Calculated properties

The (010) surface of NaAlO2 in Pna21 (ending in O over NaAl, from the bulk band edges) was studied in DFT-HSE06, where its ionisation energy equals 7.4 eV.
a hexagonal RbMg(CO3)F(10-10) slab in P-62m (outermost layer O, subsurface Rb, from the bulk band edges) was studied in DFT-HSE06, where its ionisation energy equals 7.4 eV.
Within DFT-HSE06, a monoclinic BiScO4(010) slab in P2/c (outermost layer 2 O, subsurface Sc, from the bulk band edges) is found to have an ionisation energy of 8.3 eV.
The (010) surface of C30H26Cu3N4O10 in P-1 (ending in H (out of 4 H) over half a plane of H, C, C, half a plane of H, C, 3 H (out of 4 H) and C, from the bulk band edges) was studied in r2SCAN+rVV10, where its ionisation energy equals 4.5 eV.
a rhombohedral Zn2Fe3RhO8(01-12) slab in R-3m (outermost layer a half-occupied layer of Zn, subsurface Fe2O4, from the bulk band edges) was studied in DFT-HSE06, where its ionisation energy equals 6.1 eV.
a monoclinic FeRuO4(001) slab in P2_1/c (outermost layer O, subsurface O and FeRu, from the bulk band edges) was studied in DFT-HSE06, where its ionisation energy equals 7.2 eV.
a tetragonal Rb3TiF7(100) slab in P4/mbm (outermost layer Rb, subsurface F, from the bulk band edges) was studied in DFT-HSE06, where its ionisation energy equals 7.5 eV.
Within DFT-HSE06, a cubic zirconium oxysulfide(111) slab (outermost layer 3 S, subsurface 3 Zr, from the bulk band edges) is found to have an ionisation energy of 7.5 eV.
a rhombohedral Sr7CaPt2O12(10-11) slab in R32 (outermost layer O, subsurface 2 Sr, from the bulk band edges) was studied in DFT-r2SCAN, where its ionisation energy equals 3.0 eV.
The (111) surface of Ba2Cu2O3 in C2/m (ending in O over Cu, from the bulk band edges) was studied in DFT-r2SCAN, where its ionisation energy equals 3.8 eV.
a trigonal ordered ZnTe0.8Se0.2(11-20) slab in P3m1 (outermost layer Zn5Te4Se, subsurface Zn5Te4Se, from the bulk band edges) was studied in DFT-HSE06, where its ionisation energy equals 5.5 eV.
a monoclinic Zn2Ge2AsP3(100) slab in C2 (outermost layer a half-occupied layer of P, subsurface ZnGe, from the bulk band edges) was studied in DFT-HSE06, where its ionisation energy equals 5.7 eV.
Within DFT-HSE06, a tetragonal NbP2S8(101) slab in P-4n2 (outermost layer a half-occupied layer of S, subsurface P, from the bulk band edges) is found to have an ionisation energy of 6.2 eV.
Within DFT-HSE06, the (110) surface of bixbyite In2O3 in Ia-3 (ending in InO2 over In2O2, from the bulk band edges) is found to have an ionisation energy of 7.0 eV. Experiment gives In2O3 (Ia-3) an ionisation energy of 8.15 eV.
a cubic Cs2KMoF6(100) slab in Fm-3m (outermost layer a half-occupied layer of Cs, subsurface F, from the bulk band edges) was studied in DFT-HSE06, where its ionisation energy equals 3.6 eV.
Within DFT-r2SCAN, the (0001) surface of ilmenite CdSnO3 in R-3 (ending in Cd over 3 O, from the bulk band edges) is found to have an ionisation energy of 6.4 eV.
Within r2SCAN+rVV10, an orthorhombic BaYAuTeSe2(001) slab in Cmcm (outermost layer a half-occupied layer of BaAuTe, subsurface Se, from the bulk band edges) is found to have an ionisation energy of 4.9 eV.
Within DFT-r2SCAN, a chalcopyrite BeSiAs2(110) slab (outermost layer BeSiAs2, subsurface BeSiAs2, from the bulk band edges) is found to have an ionisation energy of 5.3 eV.
Within r2SCAN+rVV10, a triclinic Au2SnF8(1-11) slab in P-1 (outermost layer F, subsurface F and AuF, from the bulk band edges) is found to have an ionisation energy of 8.9 eV.
Within r2SCAN+rVV10, a tetragonal BeCdSn2As4(121) slab in I-4 (outermost layer a half-occupied layer of As, subsurface Sn, from the bulk band edges) is found to have an ionisation energy of 4.8 eV.
Within DFT-HSE06, the (100) surface of MgTe in P42/mnm (ending in Mg over Te, from the bulk band edges) is found to have an ionisation energy of 6.7 eV.
Within DFT-HSE06, a trigonal Li2NbF6(10-10) slab in P-31m (outermost layer LiF2, subsurface NbF2, from the bulk band edges) is found to have an ionisation energy of 5.0 eV.
The (010) surface of GaAl4Sb5 in Imm2 (ending in AlSb over AlSb, AlSb and AlSb, from the bulk band edges) was studied in DFT-HSE06, where its ionisation energy equals 5.1 eV.
The (001) surface of CaS3O10 in P21/c (ending in O (out of 3 O) over O, S, O, 2 O (out of 3 O), SO, O, O, CaO2, 2 S, CaO2, O, O, SO, 3 O, O, S, O, O, S, O, 3 O, SO and 2 O, from the bulk band edges) was studied in DFT-HSE06, where its ionisation energy equals 10.1 eV.
an orthorhombic sodium triniobate(101) slab in Ibam (outermost layer a half-occupied layer of O, subsurface O, from the bulk band edges) was studied in DFT-r2SCAN, where its ionisation energy equals 8.1 eV.
Within DFT-HSE06, a tetragonal zirconia(100) slab (outermost layer a half-occupied layer of ZrO2, subsurface ZrO2, from the bulk band edges) is found to have an ionisation energy of 7.3 eV.
Within DFT-r2SCAN, the (101) surface of LaNbO4 in I41/a (ending in LaO over O, from the bulk band edges) is found to have an ionisation energy of 5.6 eV.
The (001) surface of C20H28N4NiO14 in P-1 (ending in H over H (out of CHO), HN (out of H2N), H (out of H2N), C, CO (out of CHO), H, H and C, from the bulk band edges) was studied in r2SCAN+rVV10, where its ionisation energy equals 4.2 eV.
The (010) surface of La2SnO2S3 in Pnma (ending in half a plane of SnS over S, from the bulk band edges) was studied in DFT-HSE06, where its ionisation energy equals 6.3 eV.
a monoclinic Sc2V4O9(001) slab in P2/c (outermost layer V, subsurface 3 O and Sc, from the bulk band edges) was studied in r2SCAN+U, where its ionisation energy equals 4.3 eV.
Within DFT-HSE06, an orthorhombic zinc tetraborate(010) slab in Cmcm (outermost layer O, subsurface 2 B (out of B2O4), Zn, 4 O (out of B2O4) and 2 O, from the bulk band edges) is found to have an ionisation energy of 7.7 eV.
Within DFT-HSE06, the (010) surface of SrCaZnAsP in Cmc21 (ending in Sr over As, from the bulk band edges) is found to have an ionisation energy of 3.1 eV.